Rb4Hg2O(010) surface (space group #12), 8.5 Å slab
functional: r2SCAN+D3(BJ)-ATM
remark: doubtful: the cells may differ in a second way, such as a distortion that only some of them made, so their differences needn't come from the stated change
conduction band minimum below the vacuum level: 1.69 eV

Cs2Sb2Al2O7(10-10) surface (space group #164), 9.9 Å slab
functional: BLYP
conduction band minimum below the vacuum level: 2.42 eV

Al2NP (space group R3m), (11-20) surface, 3.5 Å film
functional: PBEsol
conduction band minimum below the vacuum level: 3.27 eV

Cs2GeBr6(110) surface (space group #225), 11.3 Å slab
functional: HSE06
conduction band minimum below the vacuum level: 4.86 eV

MgZn2P2, thin film exposing the (11-20) face, approximately 8 Å thick, indexed in the unit cell of the ordered structure
functional: r2SCAN
conduction band minimum below the vacuum level: 3.46 eV

BeTlCl3 (space group C2/m), (001) surface, 10.5 Å film
functional: r2SCAN
conduction band minimum below the vacuum level: 2.59 eV

MgGeF4 (space group P1), sheet, 1 layer
functional: HSE06
conduction band minimum below the vacuum level: 1.16 eV

InGa3Al2N6(10-10) surface (space group #157), 14.5 Å slab
functional: N12-SX
conduction band minimum below the vacuum level: 3.18 eV

zircon lutetium orthovanadate(100) surface, 7.0 Å slab
functional: r2SCAN
conduction band minimum below the vacuum level: 4.28 eV

InGa3Se4 (space group #8), atomically thin sheet, 1 monolayer
functional: r2SCAN+D3(BJ)
remark: doubtful
conduction band minimum below the vacuum level: 3.88 eV

BeCdSe2(010) surface (space group #33), 11.9 Å slab
functional: HSE12s
conduction band minimum below the vacuum level: 3.32 eV

Ba2Zn2SiSn(11-20) surface (space group #187), 4.5 Å slab
functional: HSE06
conduction band minimum below the vacuum level: 2.25 eV